Calculated properties

We ran rev-vdW-DF2 on the reaction CH3OH* → CH3O* + H* on Rh(211) precovered with 1.7 (Cp) per nm² (1.78 nm² cell) (remark: this method missed its lab check on clean surfaces' barriers; the search may have missed a lower arrangement of the layer; the clean surface's cell may differ in width) and found that its ΔE_TS relative to the clean surface (gas-phase reference for both) is 0.16 eV.